Calculated properties

GGA-PBEsol predicts that yttrium gallium aluminum carbide (Y2GaAlC) [P4/mmm, no. 123] has a lowest q = 0 optical phonon frequency ν_opt (minus sign if imaginary) of 50.19 cm^-1.